[DFT (LDA)] FePdS₂ (No. 187), under uniaxial strain of -3% in the [0001] direction: mean density of states in a window of roughly ±0.2 eV centred on EF = 0.789 states/eV per atom, ⟨vF⟩ = 3.074 10⁵ m/s, maximum local spin moment = 0.000 Bohr magnetons, energy relative to the unstrained structure = 18.98 meV per atom, uniaxial stress σ (positive in tension) = -14.76 GPa
[DFT-PBEsol] Rb₂SeCl₆ (No. 225): effective mass of electrons = 0.53 mₑ
[LAK] Zr₃Co₂Cu₃ (No. 189), under uniaxial strain of -2.25% in the [0001] direction: mean density of states in a window of roughly ±0.2 eV centred on EF = 0.770 states/eV per atom
[DFT-HSE06] MnCr₂SiSe₆ (No. 146), (0001) plane strained biaxially by +2%, remaining dimensions unchanged: magnetization M = 1.1 μB/atom